crystal & symmetry & system & method & substitution energy [eV] \\
\hline
LiTiO2 & P4/mmm & H substituting for O (next to 4 Li and 2 Ti), 1 in 16 & DFT-PBE & 5.06 \\